First-principles data

Crystal, Method, Remark, log10 of the forward rate constant in site⁻¹ s⁻¹ at 200 °C and unit coverages, log10 of the forward rate constant in site⁻¹ s⁻¹ at 300 °C and unit coverages, log10 of the forward rate constant in site⁻¹ s⁻¹ at 400 °C and unit coverages, "log₁₀(k_−1/s⁻¹), reverse step, per site with θ = 1 for each reacting adsorbate, T = 300 °C"
surface reaction CNC(CH3)NCHO(ads) + O(ads) → CNC(CH3)NCO(ads) + OH(ads) on Ir(111), harmonic transition-state theory on optB88-vdW//rev-vdW-DF2, the same calculation in rev-vdW-DF2 missed its lab check on barriers, -7.9, -4.0, -1.2, -4.5